Calculated properties

r2SCAN on r2SCAN+rVV10 geometries predicts that a C atom (in C12H29HfN3; bonded to 3 H and C; one of 6 alike) of the adsorbed product of the step O-Hf(NEt2)3* + H → O-Hf(NEt2)2(NEtCHMe)* + H2 (earlier: Hf(NEt2)4 binds at O-H and loses NEt2 as HNEt2) on α-cristobalite SiO₂(101) with 4.9 Q³ silanols/nm² (surface concentration Γ = 0.61 nm⁻²) (remark: the product may have lower forms) has a Bader charge of C (ground state) of -0.03 e, a Bader charge of C (with the core hole, counting its charge) of -1.13 e, an adsorbate's gain of Bader electrons with the core hole (which overstates the charge transfer) of 0.07 and a range of the initial-state C 1s shifts over the like atoms (highest less lowest) of 0.46 eV.